| Compound | Space group | System | Functional | Result |
|---|---|---|---|---|
| cubic dipotassium hexachlorotungstate (K2WCl6) | Fm-3m | (111) face, slab thickness = 11.5 Å | PBE | nearest-neighbor distance averaged over all atoms 2.608 Å; height difference between the highest and lowest nuclei in the film 8.570 Å; smallest interatomic separation 2.376 Å |
| trigonal VNbC | P3m1 | (11-20) face, slab thickness = 4.5 Å | PBEsol | nearest-neighbor distance averaged over all atoms 2.006 Å; height difference between the highest and lowest nuclei in the film 2.932 Å; smallest interatomic separation 1.951 Å |
| YSc2N3 | I4/mmm | (110) surface, 4.6 Å film | PBEsol | nearest-neighbor distance averaged over all atoms 2.152 Å; height difference between the highest and lowest nuclei in the film 2.436 Å; smallest interatomic separation 2.076 Å |
| Ag3Mg | - | (100) thin film, roughly 8 Å in thickness, outermost Mg sites occupied by Zn | PBEsol | nearest-neighbor distance averaged over all atoms 2.774 Å; thickness between the outermost atoms 6.062 Å; first-neighbor distance from a substitutional site to the film's host atoms 2.722 Å |
| molybdenum monocarbide (MoC) | - | (10-10) thin film, roughly 10 Å in thickness, outermost C sites occupied by P | PBE | nearest-neighbor distance averaged over all atoms 2.176 Å; thickness between the outermost atoms 10.25 Å; first-neighbor distance from a substitutional site to the film's host atoms 2.512 Å |
| Ag2Sr | - | (110) thin film, roughly 8 Å in thickness, outermost Ag sites occupied by Al | PBE | nearest-neighbor distance averaged over all atoms 2.851 Å; thickness between the outermost atoms 7.044 Å; first-neighbor distance from a substitutional site to the film's host atoms 2.576 Å |
| bismuth trisulfide (Bi2S3) | - | freestanding sheet | PBE | nearest-neighbor distance averaged over all atoms 2.650 Å; thickness between the outermost atoms 5.631 Å; unit cell dimension a 4.034 Å; b lattice parameter 10.41 Å; average bond length from Bi to its 3 closest atoms 2.701 Å |
| cubic GaW4S8 | F-43m | (001) face, slab thickness = 9.8 Å | PBE | nearest-neighbor distance averaged over all atoms 2.336 Å; height difference between the highest and lowest nuclei in the film 7.665 Å; smallest interatomic separation 2.294 Å |
| AgCuAl | P3m1 | (11-20) surface, 7.0 Å film | PBEsol | nearest-neighbor distance averaged over all atoms 2.529 Å; height difference between the highest and lowest nuclei in the film 5.719 Å; smallest interatomic separation 2.432 Å |
| orthorhombic MoW | Cmmm | (100) face, slab thickness = 4.7 Å | PBEsol | nearest-neighbor distance averaged over all atoms 2.642 Å; height difference between the highest and lowest nuclei in the film 2.956 Å; smallest interatomic separation 2.629 Å |
| ZnSiS3 | Cc | (010) surface, 5.6 Å film | PBEsol | nearest-neighbor distance averaged over all atoms 2.098 Å; height difference between the highest and lowest nuclei in the film 4.010 Å; smallest interatomic separation 2.029 Å |
| monoclinic SnTiSe4 | P2/m | freestanding sheet, thickness of 2 layers | rVV10 | nearest-neighbor distance averaged over all atoms 2.627 Å; thickness between the outermost atoms 9.366 Å; average layer spacing d_avg 6.146 Å |
| Ga2SeS | C2/m | sheet, 2 layers | r²SCAN+D3(BJ) | nearest-neighbor distance averaged over all atoms 2.365 Å; thickness between the outermost atoms 12.75 Å; average layer spacing d_avg 7.940 Å |
| Cu2TeSe | P-6m2 | (11-20) surface, 6.1 Å film | PBE | nearest-neighbor distance averaged over all atoms 2.429 Å; height difference between the highest and lowest nuclei in the film 4.614 Å; smallest interatomic separation 2.369 Å |
| orthorhombic tridymite (silicon(IV) oxide) | C2221 | (110) face, slab thickness = 4.4 Å | PBE | nearest-neighbor distance averaged over all atoms 1.639 Å; height difference between the highest and lowest nuclei in the film 2.288 Å; smallest interatomic separation 1.617 Å |
| orthorhombic Zn5S2Se2Te | Imm2 | (100) face, slab thickness = 6.0 Å | PBEsol | nearest-neighbor distance averaged over all atoms 2.354 Å; height difference between the highest and lowest nuclei in the film 4.677 Å; smallest interatomic separation 2.283 Å |